First-principles data

1. Ta2W2SSe7 (space group P3m1, no. 156): r2SCAN+D3(BJ)-ATM (remark: doubtful: it includes the strain energy of another functional's geometry) formation enthalpy -0.79 eV atom⁻¹
2. NaLiS2 (space group P63/mmc, no. 194): DFT-PBEsol formation enthalpy -0.85 eV atom⁻¹
3. AuSO3 (space group P21/m, no. 11): PBE+D3(BJ) formation enthalpy -0.39 eV atom⁻¹
4. Sr3HfF10 (space group Pmmm, no. 47): DFT-PBEsol (remark: doubtful: it includes the strain energy of another functional's geometry) formation enthalpy -3.82 eV atom⁻¹
5. GeSi11 (space group C2): DFT (LDA) formation enthalpy 0.00 eV atom⁻¹
6. Ni3Fe (space group P-6m2): MACE-MPA-0 (machine-learned potential) formation enthalpy -0.01 eV atom⁻¹
7. Cd2BiCl (space group R-3m, no. 166): DFT (r2SCAN) formation enthalpy -0.33 eV atom⁻¹
8. HfWO5 (space group I4mm): DFT (LDA) (remark: doubtful: it includes the strain energy of another functional's geometry) formation enthalpy -2.86 eV atom⁻¹